{"compound": "CoAu2Cu3Sn6", "space_group": "P3m1", "system": "neutral Sn vacancy (site 3 of 6), 36-atom cell", "method": "BEEF-vdW", "density of states within about 0.4 eV of the Fermi energy [states/eV per atom]": 0.465}